- Ga(NMe2)3 adsorbed on fluorinated bixbyite In2O3(111), with 10.1 F per nm², coverage 0.56 × 10¹⁴ cm⁻², molecular state: HSE06-D3//r²SCAN+rVV10 (remark: not checked against measurements; the gap nearly closes, so it's sensitive to the cell and method; one of several forms of this termination; counts from the monomer, though the vapour can be largely dimers; a bond of the surface opens) ΔE_ads (negative means binding) -3.43 eV
- HMe-amd adsorbed on Ru/Si-terminated CsCl-type RuSi(110), HMe-amd: N,N'-dimethylacetamidine: r²SCAN+rVV10//rev-vdW-DF2 (remark: the same calculation in rev-vdW-DF2 missed its lab check) binding energy to the surface (negative if bound) -1.47 eV, formation energy referenced to gas-phase CH4, NH3 and H2 3.68 eV
- hexafluorobutadiene adsorbed on θ-TaN(0001), with a full layer of NH in the places of the next N, coverage 1.12 × 10¹⁴ cm⁻², molecular state: vdW-DF2 (remark: not checked against measurements; an idealized termination) ΔE_ads (negative means binding) -0.41 eV
- IrH(PF3)4(ads) on O-precovered Ir(111) with an O areal density of 5.0 × 10^14 cm⁻², lateral cell area: 1.61 nm²: optB88-vdW//rev-vdW-DF2 (remark: the same calculation in rev-vdW-DF2 missed its lab check on clean surfaces) binding energy to the surface (negative if bound) -0.95 eV
- SiMe3F adsorbed on Si(100)-(2×1), with one H on each dimer atom, coverage 0.85 × 10¹⁴ cm⁻², molecular state: r²SCAN+rVV10 (remark: not checked against measurements) ΔE_ads (negative means binding) -0.33 eV
- AlF3 adsorbed on Al/Rh-terminated RhAl(110): RPBE//rev-vdW-DF2 (remark: the same calculation in rev-vdW-DF2 missed its lab check) binding energy to the surface (negative if bound) -1.35 eV, formation energy relative to Al(s), HF(g) and H2(g) -4.86 eV
- CH4 adsorbed on amorphous SiO2 with 4.1 OH per nm², coverage 0.69 per nm², intact: RPBE-D3//r²SCAN+rVV10 (remark: the same calculation in r2SCAN+rVV10 missed its lab check; one small patch, and a learned potential made the glass; the surface is metastable, as it has a lower form) ΔE_ads (negative means binding) -0.24 eV
- SiH3(NMe2) adsorbed on fluorinated monoclinic HfO2(-111), with 18.3 F per nm², coverage 0.76 × 10¹⁴ cm⁻², molecular state: rev-vdW-DF2//r²SCAN+rVV10 (remark: not checked against measurements; the surface is metastable, as it has a lower form; a bond of the surface opens) ΔE_ads (negative means binding) -0.61 eV